Calculated properties

## melt-quenched amorphous InGaZnO₄ (quench rate 3 K/ps), O atom (bonded to 3 Ga and 1 Zn; 3.68 Å from the defect) at interstitial H (charge +1; as a hydroxyl; nearest metals Ga at 2.3 Å, Ga at 2.4 Å, In at 2.6 Å, Ga at 3.0 Å and Ga at 3.0 Å)
HSE06 on r²SCAN geometries results
remark: such values missed their lab check; a learned potential made the glass
quadrupole coupling C_Q of ¹⁷O: -3.52 MHz

## (101) surface of α-cristobalite SiO₂ with 4.9 Q³ silanols/nm², band of the O-H stretch of weakly hydrogen-bonded OH bonded to Si (3 modes per cell) at the reacting site after the step O-H* + SiMe3Cl → O-SiMe2Cl* + CH4, in-plane cell area of 1.6 nm²
DFT-PBEsol results
remark: not checked against measurements; the product may have lower forms; rough, from few k-points
infrared intensity (per cell, summed over both in-plane directions): 1600 km/mol